First-principles data

At the PBE+D3(BJ) level, Ag₂CdGeSe₄ in C2 shows a mean atomic volume of 26.3 Å^3/atom.
At the HSE06@PBE level, Sn₃S₂Se in C2/m (-1% uniaxial strain along [001]) shows a calculated minimum direct energy gap of 0.494 eV.
According to PET-OMat-S (machine-learned potential), W₅Te₈ in P3̄m1 has a formation energy from the elements of 0.37 eV/atom.
At the DFT (PBE) level, CuPt-ordered In₀.₅Ga₀.₅Sb in R3m (-2.4% biaxial strain in the (0001) plane) shows a cell length a of 4.425 angstrom, a c lattice constant of 22.52 angstrom, a density ρ of 5.582 g cm⁻³, an average nearest-neighbor distance of 2.711 angstrom, a minimum distance from Sb to its nearest neighbors of 2.681 angstrom and a maximum first-shell bond length around antimony of 2.850 angstrom.